Calculated properties

monoclinic zirconium(IV) oxide, O_i-Nb_Zr, charge -2, spin 1/2, about C1 symmetry, nucleus: Zr with 7 O at 2.05 to 2.38 Å, 3.42 Å from the atom with the most spin by PBEsol on HSE06 geometries (remark: hardly checked against measurements for such a metal; the isotropic part lacks core polarization) → axial ⁹¹Zr hyperfine coupling b (A∥ = a + 2b) 0.45 MHz